subsurface N_i in Cu(110), 1.8 N atoms/nm², most stable site up to 2.15 Å deep by rev-vdW-DF2 (remark: this method missed its lab check on pure metals; a host atom moved far off its site) -> E_abs = E(host + N) − E(host) − [E(NH3, gas) − 3/2 E(H2, gas)] 2.38 eV, energy referenced to nitrogen adsorbed on the surface 0.61 eV
subsurface interstitial H in stepped Ru(10-15), 1.0 H atoms/nm², most stable site 2.15 to 4.3 Å deep by RPBE on rescaled rev-vdW-DF2 geometries -> energy change per hydrogen atom absorbed from H2 gas (negative if energy is released) 0.45 eV
subsurface interstitial F in stepped Rh(211), 1.4 F atoms/nm², most stable site up to 2.15 Å deep by rev-vdW-DF2 (remark: this method missed its lab check on pure metals; a host atom moved far off its site) -> E_abs of F (gas ref. HF − 0.5 H2, exothermic negative) 3.68 eV, energy referenced to fluorine adsorbed on the surface 4.22 eV
subsurface Si_i in Pt(111), 2.1 Si atoms/nm², most stable site up to 2.15 Å deep by RPBE on rescaled rev-vdW-DF2 geometries (remark: the same calculation in rev-vdW-DF2 missed its lab check on pure metals; metastable, as a structure with a displaced host atom lies lower) -> absorption energy (Si taken from solid Si, negative if exothermic) -1.47 eV, energy referenced to silicon adsorbed on the surface 0.05 eV
Si at a subsurface interstitial site of Al-terminated Al3Ti(110), 1.4 Si atoms/nm², most stable site up to 2.15 Å deep by rev-vdW-DF2 (remark: this method missed its lab check on pure metals; metastable, as a structure with a displaced host atom lies over 1 eV lower) -> absorption energy (Si taken from solid Si, negative if exothermic) 1.43 eV